First-principles data

the gas-phase reaction AgH → Ag + H; ωB97M(2)//PBE0-D3(BJ) (remark: not checked against measurements); enthalpy of bond dissociation at 298 K: 224.3 kJ/mol
gas-phase reaction GaMe2(acac) → GaMe2 + acac, acac: acetylacetonato; ωB97M(2)//PBE0-D3(BJ) (remark: not checked against measurements); enthalpy of bond dissociation at 298 K: 463.1 kJ/mol
gas-phase reaction Ta(tBu)F4 → TaF4 + tBu; PBE0-D3(BJ); enthalpy of bond dissociation at 298 K: 235.4 kJ/mol; reaction entropy at a temperature of 298 K and a pressure of 1 bar: 191 J/(mol K)
gas-phase reaction SnHBr3 → SnBr3 + H; r²SCAN-D4//PBE0-D3(BJ); enthalpy of bond dissociation at 298 K: 263.4 kJ/mol